Q: What does PBEsol+SOC give for trigonal Mn₂Ga₃ (P3̄m1) (under biaxial strain of -2.4% in the (0001) plane)?
A: The electronic density of states near the Fermi level (within about 0.2 eV) is 0.624 states/eV per atom, the largest on-site spin moment is 1.613 Bohr magnetons and the largest absolute orbital contribution to an atom's magnetic moment is 0.021 Bohr magnetons.

Q: What does LDA+SOC give for cubic NbRh₇ (Fm3̄m)?
A: The electronic density of states near the Fermi level (within about 0.2 eV) is 1.033 states/eV per atom.

Task: estimate the WC result for hexagonal Zr₃PtNiAgAl₃ (P6̄).
Answer: electronic density of states near the Fermi level (within about 0.2 eV) 0.636 states/eV per atom

Q: What does BEEF-vdW give for Au7Li (I4/mmm) (on the lattice of Au7Cu) (remark: doubtful)?
A: The electronic density of states near the Fermi level (within about 0.2 eV) is 0.277 states/eV per atom.

Q: What does HSE06 give for tetragonal Hf₅Os₄Co (P4/mmm) (under biaxial strain of -1.5% in the (001) plane) (remark: doubtful)?
A: The electronic density of states near the Fermi level (within about 0.2 eV) is 0.214 states/eV per atom.

Q: What does r2SCAN give for cubic Ag₇Cu (Fm3̄m) (in the Pt₇Cu lattice)?
A: The electronic density of states near the Fermi level (within about 0.2 eV) is 0.259 states/eV per atom.

Task: estimate the mTASK result for tetragonal ordered Sr₀.₂Ca₀.₈Ag (P4/mmm).
Answer: electronic density of states near the Fermi level (within about 0.2 eV) 0.619 states/eV per atom

Task: estimate the optB88-vdW result for trigonal V₃Se₄Te₂ (P3m1).
Answer: electronic density of states near the Fermi level (within about 0.2 eV) 0.506 states/eV per atom, degree of spin polarisation around E_F -34.25 % and largest on-site spin moment 1.093 Bohr magnetons